Task: estimate the GGA-PBEsol result for Mn substituting for Ni at the Σ11 (113)[1-10] symmetric tilt grain boundary in fluorite NiSi2 (one solute atom per 0.72 nm²) (remark: not checked against measurements).
Answer: segregation energy at the most stable site, relative to a substitutional site in bulk NiSi2 (negative = favorable segregation) 0.47 eV

Q: What does RPBE give for S replacing Ni at the coincident-site interface formed by Si-terminated NiSi2(111) and Si-terminated 3C-SiC(111) (1 solute per 1.13 nm², 9:13 surface unit cell match, twist angle 13.9°, SiC strain 2.9% and 2.9%) (remark: not checked against measurements; an idealized interface, with no sites tried inside the SiC; the solute relaxes over 1 Å off that site)?
A: The segregation energy at the most stable site, relative to a substitutional site in bulk NiSi2 (negative = favorable segregation) is -1.91 eV.

Q: What does r²SCAN give for Cl substituting for Si at the metastable form of the coincidence interface of Si-terminated NiSi2(111) with N-terminated TiN(111) (substituting for Si 1.8 Å from the interface plane, one solute atom per 0.88 nm², matched at 7:12 surface cells, rotated by 10.9°, TiN strained by -2.8% and -2.8%) (remark: not checked against measurements; an idealized interface, with no sites tried inside the TiN; the clean interface may be only metastable; the solute relaxes over 1 Å off that site)?
A: The E_seg relative to a substitutional site in bulk NiSi2 (negative if bound) is -1.82 eV.